{"formula": "Sc3AlO", "sg": "P63/mmc", "xc": "r²SCAN+rVV10", "volumetric mass density [g/cm3]": 3.52, "E_hull (compound itself excluded from the hull) [meV atom⁻¹]": -40, "E_coh per atom [eV per atom]": 5.44}
{"formula": "silver thiocyanate", "sg": "P6_3mc", "xc": "r²SCAN, of the electrons alone, at long wavelengths", "refr. index": 1.832, "refractive index anisotropy (Δn)": 0.276}
{"formula": "Ni9ZrMg2B6", "sg": "C222", "xc": "a learned potential, Reuss's bound at 300 K, on a structure that the potential relaxed and DFT didn't", "Reuss bulk modulus at 300 K from a machine-learning interatomic potential [GPa]": 199.1}
{"formula": "Ca3WO6", "sg": "R3", "xc": "r²SCAN", "optical dielectric constant": 3.88, "frequency of the softest optical mode at the Brillouin-zone center [1/cm]": 156, "maximum phonon frequency ω_max at Γ (with NAC) [1/cm]": 808, "average polar-mode frequency ⟨ω⟩ [1/cm]": 266}
{"formula": "BeICl", "sg": "C2/c", "case": "temperature: 300, bands: hse06, doping: 19", "xc": "Boltzmann transport at a constant relaxation time (r²SCAN's bands fitted to HSE06's, with spin-orbit coupling)", "S (ne = 10¹⁹ cm⁻³, T = 300 K, constant τ) [uV/K]": -249, "electron inertial (conductivity) effective mass at 300 K for n = 10¹⁹ cm⁻³ [mₑ]": 0.47, "complexity factor at 300 K under 10¹⁹ cm⁻³ electron doping": 1.7, "n-type PF_max (300 K, τ = 10 fs) [μW/(cm K²)]": 5.1, "best-axis power factor S²σ at optimal electron doping at 300 K for a relaxation time of 10 fs [μW/(cm K²)]": 7.6, "n-type PF_best/PF_worst at 300 K and the optimal doping for the best axis": 57.5}
{"formula": "PdSbAs", "sg": "P2_13", "xc": "isotropic Eliashberg theory in PBEsol", "isotropic Eliashberg Tc [K]": 0.0}
{"formula": "romarchite (tin monoxide)", "xc": "r²SCAN+rVV10", "net magnetic moment μ [μB/atom]": 0.00}
{"formula": "Hg2WO4", "sg": "I222", "xc": "r²SCAN+D4", "atomic volume [Å3/atom]": 18.3}
{"formula": "Ga2Si2O7", "sg": "C2/m", "xc": "r²SCAN", "atomic volume [Å3/atom]": 10.4}
{"formula": "Cu4CaSrSi4", "sg": "P4/mmm", "xc": "r²SCAN", "net magnetic moment μ [μB/atom]": 0.00}
{"formula": "Li2CdGeO4", "sg": "I-42m", "xc": "r²SCAN", "net magnetic moment μ [μB/atom]": 0.00}
{"formula": "Cu2CaSrO4", "sg": "Amm2", "xc": "vdW-DF-cx", "atomic volume [Å3/atom]": 13.3}
{"formula": "Sc2B3H", "sg": "R-3m", "xc": "r²SCAN", "r2SCAN electron-phonon resistivity at 300 K in the lowest-resistivity direction [μΩ·cm]": 12.76, "resistivity anisotropy ρ_max/ρ_min (r2SCAN)": 1.54, "phonon-limited resistivity at 77 K from the Ziman formula (r2SCAN) [μΩ·cm]": 0.57, "phonon-limited (1/ρ)(dρ/dT) at T = 300 K [% per K]": 0.52, "τ_Drude (300 K, r2SCAN) [fs]": 17.1, "intraband plasma energy at the r2SCAN level [eV]": 4.45}
{"formula": "LiRuIn2", "sg": "Fm-3m", "xc": "GGA-PBE", "E_f [eV per atom]": -0.14}
{"formula": "calcium perrhenate", "sg": "P4/nnc", "xc": "r²SCAN", "volumetric mass density [g/cm3]": 4.54, "E_hull (compound itself excluded from the hull) [meV atom⁻¹]": -167, "E_coh per atom [eV per atom]": 5.81, "observed": "CaRe2O8 (phase not stated): density = 4.94 g/cm³"}
{"formula": "CdPb2AgO6", "sg": "Cmmm", "xc": "r²SCAN", "atomic volume [Å3/atom]": 14.3}
{"formula": "calcite-type GaBO3", "sg": "R-3c", "xc": "HSE06", "theoretical Eg^dir [eV]": 6.26}
{"formula": "Os3ReYb2", "sg": "P6_3/mmc", "xc": "GGA-PBEsol", "E_f [eV per atom]": -0.13}
{"formula": "magnesium thiocyanate", "sg": "C2/m", "xc": "r²SCAN", "atomic volume [Å3/atom]": 18.4}
{"formula": "Ra2P2S6", "sg": "R-3m", "xc": "r²SCAN+rVV10", "volumetric mass density [g/cm3]": 4.56, "E_hull (compound itself excluded from the hull) [meV atom⁻¹]": -53, "E_coh per atom [eV per atom]": 4.25}
{"formula": "B4P4N4Se3", "sg": "C2/m", "xc": "an independent-particle absorption spectrum (r²SCAN, shifted to HSE06's gap)", "birefringence Δn at 589 nm": 0.099, "optical constant n at 589 nm": 2.19, "theoretical offset of the absorption edge above Eg [eV]": 0.27}
{"formula": "In2Ba", "sg": "Imma", "xc": "isotropic Eliashberg theory in PBEsol", "isotropic Eliashberg Tc [K]": 0.0}
{"formula": "CuTaCl6", "sg": "R-3", "xc": "r²SCAN", "E_f [eV per atom]": -1.31}
{"formula": "MgSc2H2", "sg": "I4/mmm", "xc": "r²SCAN", "r2SCAN electron-phonon resistivity at 300 K in the lowest-resistivity direction [μΩ·cm]": 17.55}
{"formula": "B11 AgTi", "sg": "P4/nmm", "xc": "GGA-PBEsol", "net magnetic moment μ [μB/atom]": 0.00}
{"formula": "Re2LaSi2", "sg": "Imma", "xc": "anisotropic Eliashberg theory in r²SCAN", "Tc (anisotropic Eliashberg, r2SCAN) [K]": 0.0}
{"formula": "Ga4P3SCl", "sg": "Pmn2_1", "xc": "HSE06 with spin-orbit coupling", "offset of the lowest direct bandgap above the fundamental bandgap (HSE06 hybrid functional with spin–orbit interaction) [eV]": 0.00, "spin–orbit lowering of the HSE06 gap Eg [eV]": 0.00}
{"formula": "Sn2HgSrO6", "sg": "Pmn2_1", "xc": "r²SCAN", "E_f [eV per atom]": -1.83}
{"formula": "Sn2GaHg3F9", "sg": "P-1", "xc": "r²SCAN", "net magnetic moment μ [μB/atom]": 0.00}
{"formula": "UCo2B2", "sg": "I4/mmm", "xc": "r²SCAN", "net magnetic moment μ [μB/atom]": 0.00}
{"formula": "KBr3", "sg": "R-3m", "xc": "HSE06+D3", "atomic volume [Å3/atom]": 31.3}
{"formula": "magnesium chlorite", "sg": "C2", "xc": "DD-r²SCANH", "bandgap difference (lowest direct − fundamental, DD-r2SCANH) [eV]": 0.02}